First-principles data

PET-MAD-S 1.6 (machine-learned potential) predicts that InGaBiAs (P$\bar{4}$m2) (m/n superlattice, m = 2, n = 2) has a bulk modulus of 47 GPa.

HISS predicts that In2BrCl (Pmmm) (3 + 3 superlattice) (remark: doubtful: the result may have an error that comes from the set-up or the analysis) has a mean electron mass of 0.29 electron masses.

As measured, NbNi (phase not stated) has a formation enthalpy of -45.2 kJ/mol. WC predicts that NbNi (P4/mmm) has an energy of formation of -0.18 eV per atom.

PBEsol gives Ni$_{2}$GaSnAl (P2/m) (m/n superlattice, m = 1, n = 1) a density of states within about 0.4 eV of the Fermi level of 0.255 states/eV per atom.

HSE06 predicts that Si$_{2}$Ge$_{2}$N$_{4}$SO (Cm) (m/n superlattice, m = 2, n = 2) has an energy of formation of -0.90 eV per atom.

HSE06 gives Pd$_{2}$B (Pnnm) a calculated band gap of 0.00 eV.

r2SCAN gives IrRhGe$_{2}$ (Pmc2$_{1}$) (m/n superlattice, m = 1, n = 1) a density of 11.90 g/cm³, a mean distance to the nearest neighbour of 2.478 Å, a lattice constant a of 3.446 Å, a lattice constant b of 6.347 Å, a lattice constant c of 5.618 Å and a mean distance from Ir to its 10 nearest neighbours of 2.718 Å.

MACE-MPA-0 (machine-learned potential) gives LaGdTa2O8 (P2) (1 + 1 superlattice) an energy of formation of -3.42 eV per atom.

GAM predicts that HfTiIr (Imma) has an energy of formation of -0.65 eV per atom.

PET-MAD-S 1.6 (machine-learned potential) predicts that Au$_{2}$In$_{2}$Sb (P$\bar{3}$m1) has a volume of 23.8 Å³ per atom.

HSE03+SOC gives LiPdCu6 (P4/mmm) (1 + 1 superlattice) a density of states within about 0.4 eV of the Fermi level of 0.208 states/eV per atom.

optB86b-vdW predicts that CaUSi4 (Pmma) (2 + 2 superlattice) (remark: not the ground state; doubtful: it includes the strain energy of another functional's geometry) has an energy of formation of -0.31 eV per atom.

HSE06 gives Sc$_{2}$Ir$_{4}$SnGe (P4/nmm) (m/n superlattice, m = 2, n = 2) (remark: doubtful: it includes the strain energy of another functional's geometry) an energy of formation of -0.87 eV per atom.

PBEsol predicts that Sc$_{6}$SiGeS$_{4}$ (Pmmm) (m/n superlattice, m = 1, n = 1) has a volume of 18.0 Å³ per atom.

LDA gives Nb2S (P4/nmm) (remark: doubtful: it includes the strain energy of another functional's geometry) an energy of formation of -0.84 eV per atom.

PBEsol gives FeB-type zirconium monogermanide an energy of formation of -0.90 eV per atom.

HSE06+D3(BJ) predicts that ZrTaSTe$_{3}$ (P3m1) (remark: doubtful: it includes the strain energy of another functional's geometry) has an energy of formation of -0.88 eV per atom.

PET-MAD-S 1.6 (machine-learned potential) gives HfTiV$_{6}$ (P2$_{1}$/m) (m/n superlattice, m = 2, n = 2) a bulk modulus of 114 GPa.

rev-vdW-DF2 predicts that RbTlF$_{2}$ (Pmma) (m/n superlattice, m = 4, n = 4) has a calculated band gap of 2.27 eV.

SevenNet-0 (machine-learned potential) gives Co$_{4}$Pt$_{2}$Al$_{3}$Ga$_{3}$ (Pmmm) (m/n superlattice, m = 1, n = 1) (remark: doubtful: it relaxed to a cell whose proportions differ from the given one's by over 8%) a shear modulus (Hill average) of 34.82 GPa, a Young's modulus (Hill average) of 97.71 GPa, a Poisson's ratio (Hill average) of 0.403, a longitudinal speed of sound in a polycrystal of 4.671 km/s, a transverse speed of sound in a polycrystal of 1.883 km/s and an elastic Debye temperature of 270.7 K.

PBEsol gives Mn$_{2}$FeIr$_{2}$CoAlGa (Pmm2) (m/n superlattice, m = 1, n = 1) a net moment of 0.88 μB per atom.

PET-MAD-S 1.6 (machine-learned potential) gives Hf$_{4}$GaGe (P4/mbm) (m/n superlattice, m = 2, n = 2) an energy of formation of -0.61 eV per atom.

WC predicts that bismuth antimonate (I4$_{1}$/a) (remark: doubtful: it includes the strain energy of another functional's geometry) has an energy of formation of -1.17 eV per atom.

PBEsol predicts that AgCuCdSnS4 (I-4) has an energy of formation of -0.38 eV per atom.